First-principles data

[rVV10] NbSn2Te6 (C2/m, monoclinic): energy of formation = -0.2 eV per atom
[DFT (r2SCAN)] ordered Sn0.5Si6.5Pb (P-42m, tetragonal): energy of formation = 0.2 eV per atom
[r²SCAN+D3(BJ)] C12H4F4Cl2O2 (P-1, triclinic): energy of formation = -0.5 eV per atom
[hybrid DFT (HSE06)] NbMn2O6 (C2/m) (remark: doubtful: it includes the strain energy of another functional's geometry): energy of formation = -1.9 eV per atom